Calculated properties

[HSE06] GaZrSc (I4mm), on the lattice of ScZrAl: calculated band gap = 0.0 eV